First-principles data

Within r²SCAN, KTlSeS [#46] (+1.5% [010] uniaxial strain) is found to have an average volume per atom of 28 Å³ per atom. Al4NAs2P [#156] was studied in PET-MAD-S 1.6 (machine-learned potential) (remark: without LO-TO splitting), where its highest optical phonon frequency at Γ equals 726 cm⁻¹. CdZn3Te4 [P3m1] was studied in HSE06, where its calculated smallest direct gap equals 1.843 eV. Fe3Al2Ge [P-3m1] (on the lattice of Fe3Al2Si) was studied in PBEsol+DMFT, where its long-time d-shell moment in the paramagnet (maximum over sites) equals 0.324 Bohr magnetons, its largest instantaneous d-electron local moment equals 1.640 Bohr magnetons and its quasiparticle mass enhancement 1/Z equals 1.454.